DFT results

W at the coincidence interface of Cu(111) with two sheets of graphene, one solute atom per 0.66 nm², matched at 12:13 surface cells, rotated by 16.1°, graphene strained by -1.5% and -1.5% by r2SCAN+rVV10 (remark: not checked against measurements; an idealized interface, with no sites tried inside the graphene) → solute segregation energy to the lowest-energy site from a substitutional site in bulk Cu (negative if bound) 0.02 eV
fcc Cu Σ3(112)[1-10] symmetrical tilt grain boundary with Re solute, 1 solute atom per 0.63 nm² by PBEsol (remark: the same calculation in r2SCAN missed its lab check) → solute segregation energy to the lowest-energy site from a substitutional site in bulk Cu (negative if bound) -0.16 eV